First-principles data

With r2SCAN meta-GGA, we obtain for tetragonal GeIr<sub>2</sub>O<sub>6</sub> (P-42<sub>1</sub>m, #113) a total magnetic moment per atom of 0.00 μ_B/atom.
Calculations on monoclinic CsBiO<sub>2</sub> (C2/c, #15) with r2SCAN+rVV10 yield a total magnetic moment per atom of 0.00 μ_B/atom.
Calculations on monoclinic SrNd<sub>2</sub>Os<sub>3</sub>Si<sub>9</sub> (Cm, #8) with r2SCAN meta-GGA (remark: 4f moments left out) yield a total magnetic moment per atom of 0.00 μ_B/atom.
With r2SCAN meta-GGA, we obtain for orthorhombic KLiCuTaS<sub>4</sub> (Ama2, #40) a total magnetic moment per atom of 0.00 μ_B/atom.
Calculations on Ba(O2)2 (R-3m) with r2SCAN+rVV10 yield a total magnetic moment per atom of 0.40 μ_B/atom.
With vdW-DF3-opt2, we obtain for Al2S3 (P-3m1) a total magnetic moment per atom of 0.00 μ_B/atom.
Calculations on rhombohedral KTbS<sub>2</sub> (R-3m, #166) with r2SCAN meta-GGA (remark: 4f moments left out) yield a total magnetic moment per atom of 0.00 μ_B/atom.
Calculations on cubic LiZn<sub>4</sub>P<sub>11</sub> (F-43m, #216) with r2SCAN meta-GGA yield a total magnetic moment per atom of 0.00 μ_B/atom.
With DFT (PBEsol), we obtain for cubic Pa<sub>3</sub>Si (Pm-3m, #221) a total magnetic moment per atom of 0.00 μ_B/atom.
Calculations on orthorhombic Sc<sub>6</sub>Ta<sub>5</sub>Re<sub>3</sub>N<sub>16</sub> (Amm2, #38) with DFT (PBEsol) yield a total magnetic moment per atom of 0.00 μ_B/atom.
Calculations on triclinic Cu<sub>4</sub>Al<sub>20</sub>TeS<sub>31</sub> (P1, #1) with r2SCAN+rVV10 yield a total magnetic moment per atom of 0.00 μ_B/atom.
Calculations on trigonal KAg(CN)<sub>2</sub> (P-31c, #163) with r2SCAN meta-GGA yield a total magnetic moment per atom of 0.00 μ_B/atom.
With r2SCAN+rVV10, we obtain for monoclinic Cs<sub>2</sub>TlUCl<sub>6</sub> (P2<sub>1</sub>/c, #14) (remark: the magnetic order is undecided) a total magnetic moment per atom of 0.30 μ_B/atom.
Calculations on rhombohedral Na<sub>2</sub>HgSn<sub>2</sub>F<sub>12</sub> (R-3, #148) with r2SCAN+rVV10 yield a total magnetic moment per atom of 0.00 μ_B/atom.
With r2SCAN+rVV10, we obtain for tetragonal In<sub>2</sub>GaAlTe<sub>4</sub> (I-42m, #121) a total magnetic moment per atom of 0.00 μ_B/atom.
With r2SCAN meta-GGA, we obtain for orthorhombic Y<sub>2</sub>AlN (Cmcm, #63) a total magnetic moment per atom of 0.14 μ_B/atom.
With r2SCAN meta-GGA, we obtain for monoclinic SrCa<sub>2</sub>Zr<sub>6</sub>N<sub>9</sub> (C2/m, #12) a total magnetic moment per atom of 0.00 μ_B/atom.
With r2SCAN meta-GGA, we obtain for monoclinic TiTa<sub>3</sub>Si<sub>2</sub> (P2<sub>1</sub>/m, #11) a total magnetic moment per atom of 0.00 μ_B/atom.
Calculations on rhombohedral Pb<sub>21</sub>BiV<sub>6</sub>O<sub>28</sub>(PO<sub>4</sub>)<sub>7</sub> (R3, #146) with r2SCAN+rVV10 yield a total magnetic moment per atom of 0.00 μ_B/atom.
With r2SCAN+rVV10, we obtain for tetragonal Cs<sub>4</sub>IrSn<sub>8</sub>Sb (I4mm, #107) a total magnetic moment per atom of 0.00 μ_B/atom.
With r2SCAN meta-GGA, we obtain for hexagonal Nb<sub>3</sub>Re<sub>2</sub>N<sub>6</sub> (P-6m2, #187) a total magnetic moment per atom of 0.00 μ_B/atom.
With r2SCAN meta-GGA, we obtain for trigonal Hf<sub>4</sub>Ge<sub>2</sub>N<sub>3</sub> (P-3m1, #164) a total magnetic moment per atom of 0.00 μ_B/atom.
Calculations on cubic La<sub>7</sub>Nb (Fm-3m, #225) with DFT-LDA yield a total magnetic moment per atom of 0.00 μ_B/atom.
Calculations on rhombohedral Ac<sub>2</sub>O<sub>3</sub> (R-3c, #167) with HSE06 hybrid DFT yield a total magnetic moment per atom of 0.00 μ_B/atom.